First-principles data

[DFT-r2SCAN] Rb2PbO3 (Pnma, No. 62), indium dopant on a lead site, 1 in 4: lattice parameter along the a axis = 6.075 Å, b lattice parameter = 10.92 Å, lattice parameter c = 7.333 Å, average distance from the dopant site to its 5 nearest neighbors = 2.142 Å, relative change in mean atomic volume = -0.488 %